Crystal & Space group & System & Method & Remark & Result & experiment \\
\hline
AuPtBa$_{4}$ & P4/mmm, tetragonal & - & r²SCAN & - & V$_{zz}$ at the Au nucleus 1.87 ×10²¹ V/m²; η$_{Q}$(Au) 0.00; abs(C$_{Q}$) for Au 24.7 MHz; highest NQR transition frequency for Au 12.4 MHz & - \\
GaLiK$_{2}$F$_{6}$ & Fm$\bar{3}$m, cubic & substitutional Mg impurity at the Ga site ($\mathrm{Mg_{Ga}}$), under the most favorable growth conditions for the defect & r²SCAN with HSE06 band edges & further charges may be stable & formation energy in the 0 charge state with the Fermi level at the valence band maximum 0.22 eV & - \\
Sr2YTaO6 & P21/c & W on Ta's site & r²SCAN with HSE06 band edges & further charges may be stable & donor level (1+/0) above E$_{v}$ 4.21 eV; donor level (1+/0) below E$_{c}$ 1.27 eV; acceptor level (0/1-) above E$_{v}$ 4.70 eV; acceptor level (0/1-) below E$_{c}$ 0.78 eV; double acceptor level (1-/2-) above E$_{v}$ 5.22 eV; double acceptor level (1-/2-) below E$_{c}$ 0.25 eV & - \\
MnMgP$_{2}$O$_{7}$ & C2, monoclinic & T = 300 K & r²SCAN+U & - & a-axis phonon thermal conductivity κ$_{ph}$ 1.7 W/m-K; lattice thermal conductivity κ$_{l}$ in the b direction 1.5 W/m-K; lattice thermal conductivity along the c axis 2.0 W/m-K & - \\
Sr$_{3}$B$_{6}$O$_{11}$F$_{2}$ & P2$_{1}$, monoclinic & O-on-F antisite ($\mathrm{O_{F}}$), Wyckoff site 2a, (x, y, z) = (0.34, 0.44, 0.9), atomic chemical potentials minimizing the defect formation energy & r²SCAN with HSE06 band edges & - & formation energy in the -1 charge state with the Fermi level at the valence band maximum 3.87 eV & - \\
TiAuF$_{6}$ & P$\bar{1}$, triclinic & 197Au Mössbauer spectrum & r²SCAN+rVV10 & - & Au Mössbauer ΔE$_{Q}$ -2.84 mm/s; V$_{zz}$ at the Au nucleus -26.7 ×10²¹ V/m²; η$_{Q}$(Au) 0.10 & - \\
Pt$_{9}$CoZr$_{2}$ & P4/mmm, tetragonal & - & r²SCAN & - & avg. Bader vol. (Zr) 11.3 Å3; avg. Bader vol. (Co) 10.2 Å3; avg. Bader vol. (Pt) 17.3 Å3 & - \\
Ga$_{2}$Y$_{5}$Ge & I4/mcm, tetragonal & - & r²SCAN & - & number of interstitial electrons per formula unit 0.15 & - \\
monoclinic Bi2Se3O10(110) deposited on monoclinic PrCuS2(110) & - & - & r²SCAN+rVV10 with HSE06 band edges & 4f levels left out; this method missed its lab check & conduction band lineup (Bi$_{2}$Se$_{3}$O$_{10}$ measured from PrCuS$_{2}$) -1.05 eV & - \\
SnCdCu$_{2}$Te$_{2}$S$_{2}$ & Fmm2, orthorhombic & - & HSE06 with spin–orbit coupling & - & intrinsic S$_{aa}$(300 K) -29 uV/K; intrinsic S$_{aa}$(600 K) 8 uV/K; intrinsic S$_{aa}$(900 K) 29 uV/K; intrinsic S$_{bb}$(300 K) -810 uV/K; intrinsic S$_{bb}$(600 K) -501 uV/K; intrinsic S$_{bb}$(900 K) -376 uV/K & - \\
WOF$_{3}$ & P2$_{1}$2$_{1}$2$_{1}$, orthorhombic & - & r²SCAN+U & - & rms vibrational amplitude of tungsten along a single axis at T = 0 K 0.030 Å; rms vibrational amplitude of oxygen along a single axis at T = 0 K 0.058 Å; rms vibrational amplitude of fluorine along a single axis at T = 0 K 0.065 Å & - \\
Sr$_{5}$O$_{4}$ & I4/m, tetragonal & - & r²SCAN shifted to the HSE06 gap & - & linear absorption coefficient (direct transitions, 589 nm) 34 per μm & - \\
Sn$_{2}$Cu$_{5}$Mn & P4/mmm, tetragonal & - & r²SCAN with spin–orbit coupling & - & orbital moment μ$_{L}$ of Mn for spins parallel to the c axis 0.021 μ_B; orbital moment of Mn for a-axis magnetisation 0.012 μ_B & - \\
FeIn2SbO7 & Imma & - & r²SCAN with spin–orbit coupling & - & μ$_{orb}$ of Fe (spins ∥ b) 0.017 μ_B; orbital moment μ$_{L}$ of Fe for spins parallel to the c axis 0.014 μ_B & - \\
Ir$_{5}$RuNb$_{2}$ & Pbam, orthorhombic & - & r²SCAN & - & abs(C$_{Q}$) for Ru 22.7 MHz; highest NQR transition frequency for Ru 6.80 MHz & - \\
Ni$_{2}$GeP & Pbcm, orthorhombic & - & r²SCAN & - & lowest plasmon energy 19.80 eV & - \\
Ba2PtInO6 & R-3m & - & HSE & - & computed band gap E$_{g}$ 0.63 eV & - \\
Al$_{2}$RhV & P4/mmm, tetragonal & - & r²SCAN & - & energy above the ground-state hull 70 meV atom⁻¹ & - \\
Mn$_{8}$Nb$_{3}$Hf & Cm, monoclinic & - & r²SCAN & - & energy above the ground-state hull 1 meV atom⁻¹ & - \\
GaN/Ga$_{0.8125}$In$_{0.1875}$N interface, pseudomorphic on GaN(0001) & - & - & HSE06 with spin–orbit coupling & this method failed a lab check: barrier for holes & valence band lineup (GaN measured from Ga0.8125In0.1875N) -0.193 eV & - \\
CuPbAsS$_{3}$ & Pmn2$_{1}$, orthorhombic & at the r²SCAN equilibrium geometry & G0W0@r²SCAN, plus r²SCAN's shift by spin-orbit coupling & - & computed band gap E$_{g}$ 1.36 eV & band gap 1.33 eV (295 K) \\
sodium aluminium diphosphate (NaAlP$_{2}$O$_{7}$) & P2$_{1}$/c, monoclinic & p-type carriers & HSE06 with spin–orbit coupling & - & (S²σ/τ)_max at T = 600 K 13 ×10¹⁰ W/(m K² s); (S²σ/τ)_max at T = 900 K 14 ×10¹⁰ W/(m K² s) & - \\
NpCdCl$_{6}$ & C2/m, monoclinic & - & r²SCAN+rVV10 & - & layer thickness between outermost atomic planes 3.61 Å & - \\
rhombohedral lanthanum aluminum oxide & - & Ca-F pair ($\mathrm{Ca_{La}}$–$\mathrm{F_{O}}$) & HSE & - & donor level (1+/0) above E$_{v}$ 0.14 eV; donor level (1+/0) below E$_{c}$ 5.32 eV & - \\